rev-vdW-DF2//r2SCAN+rVV10 run on clean Si(001)-2×1, with its top two layers of Ge, neutral Ga atom on Si's site, 2.36 nm² cell (remark: r2SCAN+rVV10 missed its lab check; includes a rearrangement of the surface) finished: E_seg, 9th → 3rd layer, under a dimer row (negative if favorable) = -0.30 eV
rev-vdW-DF2//r2SCAN+rVV10 run on clean Si(001)-2×1, with its top two layers of Ge, neutral Sb atom on Si's site, 2.36 nm² cell (remark: r2SCAN+rVV10 missed its lab check; includes a rearrangement of the surface; may include the trapping of the dopant's carrier) finished: E_seg, 9th → 3rd layer, under a dimer row (negative if favorable) = -0.44 eV
r2SCAN+rVV10 run on clean Si(001)-(2×1), neutral Al atom on Si's site, 2.36 nm² cell (remark: this method missed its lab check; includes a rearrangement of the surface; may include the trapping of the dopant's carrier) finished: E_seg, 9th → 3rd layer, under a dimer row (negative if favorable) = -0.90 eV, ΔE_seg (L9 → L4, sub-dimer-row site), <0 favourable = -0.42 eV
r2SCAN+rVV10 run on clean Si(001)-(2×1) whose top two atomic layers are Ge, neutral Sn atom on Si's site, 2.36 nm² cell (remark: this method missed its lab check; includes a rearrangement of the surface) finished: E_seg, 9th → 3rd layer, under a dimer row (negative if favorable) = -0.31 eV